Crystal, System, Functional, Remark, Result
ring-opening step cyclo[C(C)CCC(C)CHCH]* -> CCCHCHC(C)CC* on the Ru(10-15) surface, -, RPBE//rev-vdW-DF2, not checked against measurements, ΔE of reaction with adsorbates at infinite separation -0.66 eV
amorphous SiO2 with 4.1 OH per nm², "reaction O-H* + HfCp(NMe2)3 → O-Hf(C5H5)(NMe2)2* + HNMe2 (HfCp(NMe2)3 = (cyclopentadienyl)tris(dimethylamido)hafnium) at a full inhibitor layer of HCOOH (bound by HCOOH + OH* → CHO2* + H2O; 4.1 per nm²), less one molecule per cell,, 1.45 nm² cell", r2SCAN+rVV10, not checked against measurements; one patch of a glass that a learned potential made; other bonds change too; the slab has a lower form, ΔE_rxn (separated reactants → adsorbed products) -1.88 eV; energy of the separated products relative to the separated reactants -1.45 eV
SiF3* → SiF2* + F* on the Si-terminated NiSi2(111) surface, -, optB88-vdW//rev-vdW-DF2, not checked against measurements, ΔE of reaction with adsorbates at infinite separation 0.37 eV
the reaction MoOBr4* → MoOBr3* + Br* on Si-terminated hexagonal MoSi2(10-11), -, rev-vdW-DF2, this method puts whole depositions too far uphill; the surface itself rearranges, ΔE of reaction with adsorbates at infinite separation -1.07 eV